First-principles data

Calculations on perovskite TiNdO3 (for T = 600 K) with r2SCAN+U yield a lattice thermal conductivity (a) of 2.9 W/(m K), a lattice thermal conductivity (b) of 3.3 W/(m K) and a lattice thermal conductivity (c) of 3.3 W/(m K).

Calculations on mobile electrons in zinc tantalum nitride Zn2TaN3 [Cmc21] with HSE06 + SOC yield a Seebeck coefficient at 300 K (doping 1e+18 per cm³) of -473 μV/K, a Seebeck coefficient at 300 K (doping 1e+19 per cm³) of -278 μV/K, a Seebeck coefficient at 300 K (doping 1e+20 per cm³) of -111 μV/K and a Seebeck coefficient at 300 K (doping 1e+21 per cm³) of -48 μV/K.

Calculations on Y2SeS2 [Immm] (for T = 600 K) with r2SCAN+rVV10 yield a lattice thermal conductivity within one 100 nm grain (a) of 3.5 W/(m K), a lattice thermal conductivity within one 100 nm grain (b) of 2.9 W/(m K) and a lattice thermal conductivity within one 100 nm grain (c) of 1.5 W/(m K).

With r²SCAN, we obtain for Ga4As3P [P-43m] a rms displacement along one axis (P, 0 K) of 4.7 pm, a rms displacement along one axis (P, 300 K) of 8.1 pm, a rms displacement along one axis (Ga, 0 K) of 4.2 pm, a rms displacement along one axis (Ga, 300 K) of 8.8 pm, a rms displacement along one axis (As, 0 K) of 3.9 pm and a rms displacement along one axis (As, 300 K) of 8.2 pm.

With r2SCAN+rVV10, we obtain for MgHgSe2 [Cm] (at 300 K) a frequency below which heat is carried in 100 nm grains (50%) of 56 cm-1 and a frequency below which heat is carried in 100 nm grains (90%) of 98 cm-1.

With HSE06 + SOC, we obtain for p-type conduction in yttrium aluminum oxide Y4Al2O9 [P21/c] (remark: The holes are so heavy that they may hop rather than move in bands, which the calculation assumes) a Seebeck coefficient at 900 K (doping 1e+18 per cm³) of 858 μV/K, a Seebeck coefficient at 900 K (doping 1e+19 per cm³) of 660 μV/K, a Seebeck coefficient at 900 K (doping 1e+20 per cm³) of 462 μV/K and a Seebeck coefficient at 900 K (doping 1e+21 per cm³) of 263 μV/K.

Calculations on holes in BeSiAsP [I212121] with r2SCAN + SOC yield a highest power factor over relaxation time (300 K) of 12 ×10¹⁰ W/(m K² s), a highest power factor over relaxation time (600 K) of 41 ×10¹⁰ W/(m K² s) and a highest power factor over relaxation time (900 K) of 77 ×10¹⁰ W/(m K² s).

With r²SCAN, we obtain for the manganese iron silicide MnFeSi [P-62m] a percent change of axes for 1 percent of volume (a) of 0.23 and a percent change of axes for 1 percent of volume (c) of 0.54.

Calculations on perovskite ZnKF3 with r²SCAN yield an electronic permittivity of 2.27, an ionic permittivity of 6.07, a refractive index of 1.51, a birefringence of 0.000, a reflectance below the gap of 0.041 and an electronic polarisability of 4.71 Å³ per formula unit. Experiment gives it an electronic permittivity of 2.34 (cubic perovskite) and a refractive index of 1.53 (at 589 nm).

With HSE06 + SOC, we obtain for p-type conduction in barium lanthanum silver sulfide BaLaAgS3 [Cmcm] a Seebeck coefficient at 300 K (doping 1e+18 per cm³) of 553 μV/K, a Seebeck coefficient at 300 K (doping 1e+19 per cm³) of 361 μV/K, a Seebeck coefficient at 300 K (doping 1e+20 per cm³) of 197 μV/K and a Seebeck coefficient at 300 K (doping 1e+21 per cm³) of 68 μV/K.

With r2SCAN + SOC, we obtain for the rubidium gold iodide RbAuI3 [C2/m] (remark: The undoped crystal's own electrons and holes change the coefficient by 10 μV/K or more up to 10¹⁹ per cm³ at 600 K and up to 10²⁰ at 900 K, and the second set's often at heavier doping and lower temperature too. Those values, of which some even have their sign reversed, hang on the gap, and on giving electrons and holes the same relaxation time. r2SCAN usually makes a gap too narrow. HSE06 gives these bands a gap of 0.79 eV) a undoped conductivity over relaxation time (third, 300 K) of 1.2e-05 ×10¹⁸ per Ω m s, a undoped conductivity over relaxation time (third, 600 K) of 0.0052 ×10¹⁸ per Ω m s and a undoped conductivity over relaxation time (third, 900 K) of 0.046 ×10¹⁸ per Ω m s.

With r²SCAN, we obtain for C40 TaSi2 [P6422] (at 300 K) (remark: metallic, and in good metals electrons carry most of the heat; the lattice part leaves out scattering by electrons, so may be too high) an electronic thermal conductivity by Wiedemann Franz at 300 K of 25 W/(m K), a lattice thermal conductivity (a) of 18 W/(m K), a lattice thermal conductivity (b) of 18 W/(m K) and a lattice thermal conductivity (c) of 24 W/(m K). In the lab, it shows a thermal conductivity of 21.8 W/(m K) (298 K).

Calculations on EuHCl [P4/nmm] (for T = 300 K) with r²SCAN yield a median free path (heat carriers) of 17 nm, a median speed (heat carriers) of 1.9 km/s and a median lifetime (heat carriers) of 9.6 ps.

With r²SCAN, we obtain for LaSc3(BO3)4 [C2/c] a static dielectric constant of 15.

With r2SCAN + SOC, we obtain for electrons in SrSiF6 [R-3m] a Seebeck coefficient at 600 K (doping 1e+18 per cm³) of -497 μV/K, a Seebeck coefficient at 600 K (doping 1e+19 per cm³) of -302 μV/K and a Seebeck coefficient at 600 K (doping 1e+20 per cm³) of -126 μV/K.

Calculations on YSiF7 [P21] with r²SCAN yield a mean on site force constant (Y) of 259 N/m, a mean on site force constant (Si) of 621 N/m and a mean on site force constant (F) of 178 N/m.

With r²SCAN, we obtain for SrFeN3 [Cmcm] (remark: has imaginary modes) a most imaginary phonon frequency of -114 cm-1.

With r2SCAN and r2SCAN+rVV10, we obtain for Sc2GeTe4 [C2/m] a highest polar longitudinal frequency of 259 cm-1.

With HSE06, we obtain for the calcium thulium sulfide CaTm2S4 [Pnma] an electronic permittivity of 5.33, a refractive index of 2.31, a birefringence of 0.097, a reflectance below the gap of 0.156 and an electronic polarisability of 22.6 Å³ per formula unit.

With r²SCAN, we obtain for the zirconium molybdenum oxide ZrMoO5 [C2/c] a volume of 16 Å³/atom.

Calculations on Rb2SiF6 [Fm-3m] with r²SCAN yield a strongest infrared line of 726 cm-1, a strongest infrared line's intensity of 1542 km/mol, a total infrared intensity of 2022 km/mol and a highest polar longitudinal frequency of 791 cm-1.

Calculations on the strontium gallium ruthenium oxide Sr6GaRu2O12 [C2/m] (for T = 600 K) with r²SCAN yield a median free path (heat carriers) of 12 nm, a median speed (heat carriers) of 3.1 km/s and a median lifetime (heat carriers) of 4.0 ps.

With r²SCAN, we obtain for KNaAl2O9As2 [Pnma] a mean on site force constant (K) of 38 N/m, a mean on site force constant (Na) of 34 N/m, a mean on site force constant (Al) of 331 N/m, a mean on site force constant (As) of 818 N/m and a mean on site force constant (O) of 289 N/m.

Calculations on the magnesium cadmium zinc selenide Mg2CdZnSe4 [I-42m] (for T = 300 K) with r2SCAN+rVV10 yield a cubic forces at classical thermal displacements percent of harmonic of 22, a four phonon percent of heat carrying phonons scattering of 17 and a tunnelling percent of conductivity of 1.